{"compound": "tetragonal LaPdSb2", "space_group": "P4/nmm, no. 129", "system": "(100) surface plane, 4.5 Å film", "method": "GGA-PBEsol", "E_vac − E_F [eV]": 4.1}
{"compound": "Ru4Ir4Co", "system": "(100) film, about 8 Å thick (on the ordered crystal's own axes), with Pt for the outermost Ir", "method": "HSE", "remark": "doubtful", "E_vac − E_F [eV]": 4.5}
{"compound": "InZnZr2", "system": "(100) slab, about 11 Å thick ({110} on the underlying tetragonal axes), with Ga for the outermost In", "method": "HSE03", "E_vac − E_F [eV]": 3.8}
{"compound": "tetragonal vanadium dioxide", "space_group": "I4/m, no. 87", "system": "(100) surface plane, 15.0 Å film", "method": "GGA-PBEsol", "E_vac − E_F [eV]": 5.6, "observed": "VO2 (P21/c): work function 4.81 eV"}
{"compound": "tetragonal uranium dibismuthide", "space_group": "P4/nmm, no. 129", "system": "(001) surface plane, 8.8 Å film", "method": "HSE", "remark": "not the ground state", "E_vac − E_F [eV]": 4.3}
{"compound": "cubic AuCuRhZn", "space_group": "F-43m, no. 216", "system": "(110) surface plane, 6.4 Å film", "method": "GGA-PBEsol", "E_vac − E_F [eV]": 5.0}
{"compound": "orthorhombic CrV", "space_group": "Cmmm, no. 65", "system": "(010) surface plane, 10.4 Å film", "method": "mBEEF", "E_vac − E_F [eV]": 4.9}
{"compound": "monoclinic CrLaOSe2", "space_group": "C2/m, no. 12", "system": "(010) surface plane, 5.8 Å film", "method": "GGA-PBEsol", "E_vac − E_F [eV]": 3.7}
{"compound": "rhombohedral CuFeSb", "space_group": "R3m, no. 160", "system": "(11-20) surface plane, 4.1 Å film", "method": "GGA-PBEsol", "E_vac − E_F [eV]": 4.4}
{"compound": "V-phase AlSc2Si2", "system": "(100) surface plane, 9.8 Å film", "method": "BLYP", "E_vac − E_F [eV]": 2.8}
{"compound": "trigonal In3NiPd", "space_group": "P-3m1, no. 164", "system": "(11-20) surface plane, 4.4 Å film", "method": "GGA-PBEsol", "E_vac − E_F [eV]": 4.4}
{"compound": "tetragonal AuNi2Zn", "space_group": "I-4m2, no. 119", "system": "(100) surface plane, 3.7 Å film", "method": "MGGAC", "E_vac − E_F [eV]": 4.7}
{"compound": "cubic CrMoV2", "space_group": "Fm-3m, no. 225", "system": "(110) surface plane, 6.3 Å film", "method": "r²SCAN", "E_vac − E_F [eV]": 4.8}
{"compound": "tetragonal Cu4La3O2P4", "space_group": "I4/mmm, no. 139", "system": "(101) surface plane, 3.9 Å film", "method": "r2SCAN+rVV10", "remark": "doubtful", "E_vac − E_F [eV]": 4.4}
{"compound": "AgHfZr2", "system": "(110) slab, about 9 Å thick, with Ti for the outermost Zr", "method": "HSE", "E_vac − E_F [eV]": 3.4}
{"compound": "hexagonal Al3Cu2NiY3", "space_group": "P-62m, no. 189", "system": "(10-10) surface plane, 18.0 Å film", "method": "HSE", "E_vac − E_F [eV]": 2.9}